- NbAl3 (niobium trialuminide) (I4/mmm), zirconium impurity atoms dissolved, rich limits from the elemental reference phases or the onset of spontaneous vacancy formation, neglecting secondary compound phases: PBEsol on r²SCAN geometries (remark: the same calculation in r2SCAN missed its lab check) equilibrium activation energy Q for diffusion via Al vacancies in the Nb-rich limit, measured from its lowest-energy site 3.24 eV, Q (V_Al mechanism, equilibrium, Al-rich, from the most stable site) 6.07 eV
- AuAl2 (purple plague) (Fm-3m), sodium impurity atoms dissolved, rich limits from the elemental reference phases or the onset of spontaneous vacancy formation, neglecting secondary compound phases: r2SCAN (remark: this method missed its lab check) equilibrium activation energy Q for diffusion via Al vacancies in the Au-rich limit, measured from its lowest-energy site 1.99 eV, Q (V_Al mechanism, equilibrium, Al-rich, from the most stable site) 2.72 eV
- TiAl3 (titanium trialuminide) (I4/mmm), scandium impurity atoms dissolved, rich limits from the elemental reference phases or the onset of spontaneous vacancy formation, neglecting secondary compound phases: RPBE on r²SCAN geometries (remark: the same calculation in r2SCAN missed its lab check; this route is in doubt) equilibrium activation energy Q for diffusion via Al vacancies in the Ti-rich limit, measured from its lowest-energy site 2.72 eV, Q (V_Al mechanism, equilibrium, Al-rich, from the most stable site) 5.00 eV